Formula & Space group & Method & Mixing enthalpy with respect to I-42d Hf2FePtSb2 and I-42d Hf2FePdSb2 [meV/atom] \\
\hline
Hf4Fe2PdPtSb4 & I-4 & LDA & 0.088 \\